DFT results

HfZr₂Se₃Te₃ [P3m1]; r2SCAN+D3(BJ); lattice constant a 3.856 Å; c-axis length 19.57 Å; mass density 6.460 g/cc; average nearest-neighbor distance 2.776 Å; shortest bond length from Hf to its first coordination sphere 2.691 Å; longest center-to-vertex distance in the Hf coordination polyhedron 2.692 Å
Hf₆CO₂ [P3̄1m]; MACE-MPA-0 (machine-learned potential); wavenumber of the lowest-lying optical phonon at the Brillouin zone centre (negative if imaginary) 69.85 cm-1
TiPdNiGa [F4̄3m], at the lattice parameters of TiPdNiAl; DFT-PBEsol; electronic DOS in a window of about ±0.2 eV centered on the Fermi energy 0.831 states/eV per atom; average Fermi velocity 2.818 10⁵ m/s; largest local spin magnetic moment μ_spin 0.000 μB; polarization-averaged intraband plasma energy 3.770 eV; mean ρ_0 × λ over crystal directions 10.51 10⁻¹⁶ Ω m²
NiZnAs [F-43m]; DFT-PBEsol; electronic DOS in a window of about ±0.2 eV centered on the Fermi energy 0.400 states/eV per atom; average Fermi velocity 7.185 10⁵ m/s; G_H 31.87 GPa; aggregate Young's modulus Y (VRH) 88.25 GPa; elastic tensor component C11 163.8 GPa; elastic tensor component C12 108.9 GPa
CaAgCu4 [F-43m]; DFT-PBEsol; polarization-averaged intraband plasma energy 5.212 eV; mean ρ_0 × λ over crystal directions 11.60 10⁻¹⁶ Ω m²; Poisson's ratio (Hill) 0.343; isotropic aggregate V_P 4.497 km s⁻¹; transverse sound velocity v_t of the polycrystalline aggregate 2.198 km s⁻¹; elastic Debye temperature θ_D 300.6 K
tin monotelluride [P3m1]; mBEEF; electronic DOS in a window of about ±0.2 eV centered on the Fermi energy 0.095 states/eV per atom
SnGeSi₄ [P3m1], at 4 GPa; DFT-HSE06; calculated electronic band gap 0.56 eV
YScInN₃ [Imm2]; DFT-r2SCAN; lattice constant a 3.327 Å; unit cell dimension b 4.728 Å; c-axis length 9.891 Å; mass density 6.206 g/cc; average nearest-neighbor distance 2.303 Å; shortest bond length from Y to its first coordination sphere 2.366 Å
Ti2NbSi2 [P4/mbm]; r2SCAN+SOC; electronic DOS in a window of about ±0.2 eV centered on the Fermi energy 0.444 states/eV per atom
strontium nitride fluoride [Fd3̄m]; DFT (LDA); electron effective mass 0.37 m₀
CsRbK₂OI₂ [I4mm]; DFT-HSE06; calculated direct band gap 2.484 eV; reciprocal of the direction-averaged inverse hole effective mass 2.066 m₀
CdAlAsSe [R3m]; TPSS; V/N 25.9 Å^3/atom
Ti3Pt3Ge2Pb [I-4m2]; DFT-PBEsol (remark: doubtful); static dielectric constant κ 26.1
Ba₂Sb₂O₇ [Imma]; SevenNet-l3i5 (machine-learned potential); V/N 15.4 Å^3/atom
MnCd₃Se₄ [P4̄2m]; DFT-r2SCAN; formation enthalpy -0.80 eV atom⁻¹
Ir₃Cu [R3̄m], at the lattice parameters of Ir₃Pt; DFT-r2SCAN; electronic DOS in a window of about ±0.2 eV centered on the Fermi energy 0.843 states/eV per atom; average Fermi velocity 5.360 10⁵ m/s
FeBe₃ [P4/mmm], uniaxial [110] strain of +1.6%, laterally clamped; r2SCAN-L (remark: not the ground state; doubtful: it relaxed to a cell whose proportions differ from the given one's by over 8%); magnetization M 0.00 Bohr magnetons per atom
SrCaAuBi [F4̄3m]; DFT-PBEsol; formation enthalpy -0.83 eV atom⁻¹
SrCaAuSb [F4̄3m], uniaxial [100] strain of +1.5%, laterally clamped; DFT-HSE06; average nearest-neighbor distance 3.335 Å; shortest bond length from Sb to its first coordination sphere 3.340 Å; longest center-to-vertex distance in the Sb coordination polyhedron 3.375 Å
Hf3NbTa4Ge4 [Amm2]; MACE-MPA-0 (machine-learned potential); formation enthalpy -0.50 eV atom⁻¹
TiNiSi4 [P4/mmm], -1.6% biaxial strain in the (100) plane; DFT-HSE06; electronic DOS in a window of about ±0.2 eV centered on the Fermi energy 0.277 states/eV per atom
SrZrP₂O₈ [C2/m]; DFT-r2SCAN; average nearest-neighbor distance at the 6-coordinate Zr site 2.083 Å
Mg2La2Cu2Si3Ge [C2]; DFT-HSE06; formation enthalpy -0.54 eV atom⁻¹
BaCa2Br6 [P-31m]; TASK; reciprocal of the direction-averaged inverse hole effective mass 3.250 m₀